Compound, Symmetry, System, Theory, Remark, Result
a 5-layer stack of WSe2 in AbA CaC BcB CaC AcA stacking, -, "sites lettered from the bottom, anions in capitals", DFT-LDA, not checked against measurements, spacing between the facing atomic planes of layers 1 and 2 (from the bottom) 3.080 Å; spacing between the facing atomic planes of layers 2 and 3 (from the bottom) 3.089 Å; spacing between the facing atomic planes of layers 3 and 4 (from the bottom) 3.090 Å; spacing between the facing atomic planes of layers 4 and 5 (from the bottom) 3.064 Å
clean ruthenium (0001) surface, -, "reaction [C2H3O2]* + MoCl5 → Cl* + [C2H3O2]MoCl4* at a full inhibitor layer of acetic acid (bound by AcOH → C2H3O2* + ½ H2; 7.6 per nm²), less one molecule per cell,, in-plane cell area 1.57 nm², pressure of the gas 10 Pa", transition-state theory on rev-vdW-DF2//r2SCAN+rVV10, "not checked against measurements; from a constrained structure, not a true saddle; the adsorbed precursor is ionized, so this holds only at about one per cell; the top may be a constrained point on the way into the layer; with estimated vibrations", "Arrhenius activation energy of the reaction from the adsorbed state (400 °C) 1.00 eV; log10 of the rate constant of the reaction from the adsorbed state in s⁻¹ (400 °C) 4.5; log10 of the forward rate per site in s⁻¹, ignoring the reverse reaction (400 °C) 1.8"
amorphous In-Ga-Zn-O (In:Ga:Zn = 2:1:3), -, "O atom (bonded to 1 In and 3 Zn at 1.95 to 2.19 Å), no defects, quench #2", r2SCAN with semicore states, such values missed their lab check; a learned potential made the glass, quadrupole coupling C_Q of ¹⁷O -1.18 MHz
bare Mo(110), -, "reaction MoCl5 → MoCl4* + Cl* at a full inhibitor layer of 1-hexyne (bound by BuCCH → C6H9* + ½ H2; 5.9 per nm²), 1.54 nm² cell", r2SCAN+rVV10, not checked against measurements; a structure isn't fully relaxed; the top may be a constrained point on the way into the layer, transition-state energy (relative to the separated reactants) 1.99 eV
the gas-phase dissociative electron attachment e⁻ + HfF(NMe2)3 → Hf(NMe2)3 + F⁻, -, -, PBE0-D3(BJ)//ωB97X-D3(BJ), not checked against measurements, thermochemical threshold energy at 0 K 3.69 eV
outward diffusion of C at the Ru/Si-terminated CsCl-type RuSi(110) surface, -, "1.4 C nm⁻², initial state: lowest-energy site 2.15–4.3 Å deep, final state: lowest-energy site ≤ 2.15 Å deep", BEEF-vdW on rescaled rev-vdW-DF2 geometries, not checked against measurements, overall barrier (without zero-point energy) 1.84 eV
cubic Al, "Fm-3m, cubic", "freestanding 0.69 nm thick membrane with (111) surface orientation, made, 3 layers of atoms, upper face decorated with ordered fluorine adatoms at an areal density of 7.3 nm⁻²", r2SCAN meta-GGA, this method missed its lab check on elements' work functions; partly reconstructed from the ideal cut, work function (mean of the top and bottom faces) 4.21 eV
gas-phase reaction Al(MeCp)I2 → Al(MeCp)I + I, -, -, a collision-limit estimate on PBE0-D3(BJ) with Lindemann falloff, not checked against measurements, "log10 of an upper bound on the rate constant in s⁻¹ (300 °C, in 100 Pa of N2) -11.3"
chlorine-passivated silicon (001) 2×1 surface at −1.5% strain parallel to the surface, -, "reaction Ge (second layer) + Si (top layer) → Ge (top layer) + Si (second layer) (direct exchange between the top two layers; the two bonded atoms swap places directly, with no adatom or vacancy to help), cell cross-section 2.29 nm² parallel to the surface", r2SCAN+rVV10, not checked against measurements, activation barrier 3.54 eV; reverse barrier 3.20 eV
a bilayer of WSSe (Se-W-S from the bottom) on MoSSe (S-Mo-Se from the bottom) in AbA CbC stacking, -, "sites lettered from the bottom, anions in capitals, strained to a common lattice", r2SCAN+rVV10, not checked against measurements, energy relative to AbA BaB stacking 24.71 meV per unit cell; interlayer spacing between the facing atomic planes 3.426 Å; electrostatic potential step (vacuum above minus below) 53.1 mV; interlayer shear mode of rigid layers 10.4 cm-1; interlayer breathing mode of rigid layers 26.9 cm-1; electron transfer from the lower layer to the upper -0.80 ×10¹² cm⁻²
an extra Na atom in fluorosilicate glass (SiOF) with 7% F, -, "charge +1, Fermi level at mid-gap, mean over cells' lowest sites", DD-PBE0 on r2SCAN geometries, not checked against measurements; the glass is a bond-switching model, solution energy (against a free Na atom) -3.56 eV
α-Al2O3, -, "Al-site Mo, neutral charge state, spin magnetic moment 3 μB", r2SCAN meta-GGA, -, displacement of Mo from the lattice site 0.00 Å
reaction Ta((CH3)3CN)(NH2)* → Ta((CH3)3CN)* + NH2* on N-terminated ε-TaN(10-11), -, -, r2SCAN+rVV10//rev-vdW-DF2, this method puts whole depositions too far uphill, reaction energy (each species adsorbed separately) 0.19 eV
α-cristobalite SiO2(101) with 4.9 F per nm², -, "etch step (*O)SiF3 + HF(g) + H2O(g) → *OH + H2O(g) + SiF4(g) (HF breaking the last Si-O back bond, with H2O as the proton's relay; once the site has reacted with 2 HF), 1.63 nm² cell", r2SCAN+rVV10, this method missed its lab check on barriers; a higher saddle may lie on the way; the saddle covers only a later part of the step; the saddle covers only part of the step, reverse barrier (from the adsorbed products) 0.65 eV
orthorhombic Al3Ni, "Pnma, orthorhombic", 0.2 at.% Ni-rich, PBEsol + transition-state theory with r2SCAN vibrations, the same calculation in r2SCAN missed its lab check on diffusion in compounds; leaves out a mechanism that could be faster; a lower path may exist, Arrhenius activation energy at 300 °C of the net-transport (not tracer) diffusivity of whole formula units (along b) 1.86 eV; log10 of the net-transport (not tracer) diffusivity of whole formula units in cm²/s at 100 °C (along b) -27.1; log10 of the net-transport (not tracer) diffusivity of whole formula units in cm²/s at 300 °C (along b) -18.3; log10 of the net-transport (not tracer) diffusivity of whole formula units in cm²/s at 400 °C (along b) -15.9
surface reaction CCC_ads → C2_ads + C_ads at the Al/Sc-terminated (111) surface of Al3Sc, -, -, harmonic transition-state theory on r2SCAN+rVV10//rev-vdW-DF2, the same calculation in rev-vdW-DF2 missed its lab check on barriers; an adsorbed atom has sunk below the surface; the surface itself rearranges, "log10 of the backward rate constant in s⁻¹ (300 °C, per site at unit coverages) -0.4"
tetragonal ZrCuSi2, "P4/nmm, tetragonal", r²SCAN geometry, PBEsol + Boltzmann transport with a constant mean free path, not checked against measurements, "transverse orbital magnetoresistance Δρ/ρ (averaged over three axes, with field times mean free path at 100 T nm) 2.1 %; transverse orbital magnetoresistance Δρ/ρ (averaged over three axes, with field times mean free path at 1000 T nm) 51 %; longitudinal orbital magnetoresistance Δρ/ρ (averaged over three axes, with field times mean free path at 100 T nm) 1.1 %; longitudinal orbital magnetoresistance Δρ/ρ (averaged over three axes, with field times mean free path at 1000 T nm) 17 %"
Bi in place of Ba at the 180° domain wall on (100) in tetragonal BaTiO3, -, "with a and b clamped to SrTiO3, charge +1, defect at (0, 0, 0) of the non-polar parent's cell, one defect per 65 Å² of wall, wall moving held flat", HSE06 on r2SCAN+rVV10 geometries, "not checked against measurements; the defect partly reverses its neighbours; uncorrected for its images' field, which can attract the wall; may not be converged with the cell's length", barrier for the wall to step through the defect (easier direction) 0.200 eV; barrier for the wall to step through the defect (harder direction) 0.607 eV; highest overall climb for the wall to pass the defect (easier direction) 0.645 eV; highest overall climb for the wall to pass the defect (harder direction) 0.646 eV
W2C, P-31m, "Co migration by the vacancy mechanism, on W's site, paired with a vacancy of W", PBEsol on r2SCAN geometries, -, magnetic moment of Co (at the transition state) 0.0 μB
amorphous In-Ga-Zn-O (In:Ga:Zn = 1:1:2), -, "Zn atom (bonded to 4 O; 3.29 Å from the defect) at interstitial H (charge -1; as a hydroxyl; nearest metals In at 2.5 Å, In at 2.6 Å, In at 2.8 Å, Zn at 2.8 Å and Ga at 3.0 Å)", LAK on r2SCAN geometries, "such values missed their lab check; a learned potential made the glass; metals trap two of the electrons, and in HSE06 such forms are almost never as stable as charge +1; includes a lasting rearrangement of the glass; the sign means little, as η is near 1", quadrupole coupling C_Q of ⁶⁷Zn 43.7 MHz
"hydrogen interstitial defect in a-Ga-Zn-O, Ga/Zn = 5/1", -, "Δμ = 0 relative to ½H2, EF = CBM, sample 8 with 174 atoms", HISS, "a learned potential made the glass; the activation energy is too high, to judge by measurements", lowest formation energy plus long-range migration barrier (charge +1) 1.63 eV
amorphous Ga2O3, -, "Ga atom (bonded to 5 O; 3.80 Å from the defect) at interstitial H (charge +1; as a hydroxyl; nearest metals Ga at 2.4 Å, Ga at 2.5 Å, Ga at 3.0 Å, Ga at 3.3 Å and Ga at 3.4 Å)", r2SCAN meta-GGA, "not checked against measurements; a learned potential made the glass; without the cell's charged background, about 0.2 eV higher per unit of positive charge; with the core hole its sign may differ", initial-state Ga 1s binding-energy shift (relative to its element's mean in the defect-free film) 0.21 eV; initial-state Ga 1s binding-energy shift (relative to the same atom without the defect) 0.38 eV
nitrogen incorporated in place of oxygen in an amorphous In-Zn-O network (In-to-Zn ratio of 1 to 1), -, at an O site with original bond lengths of 1.86 and 1.88 Å (Zn–O) and 2.07 Å (In–O), HSE06 hybrid DFT, "a learned potential made the glass; not checked against measurements, and a related check on crystals missed; one site in one model", transition level above valence band (+1/-1) 1.41 eV
unpassivated Cu2O(111) surface, -, "ligand transfer O* + SF4 → O-SF3* + F*, which hands F to a top Cu atom (originally bonded to 1 O), simulation cell with a 1.24 nm² cross-section parallel to the surface", r2SCAN+rVV10, not checked against measurements; a barrierless path may exist; its electronic state is in doubt; much of the barrier may be the way back from a partly reacted state; other bonds change too, reverse barrier 1.97 eV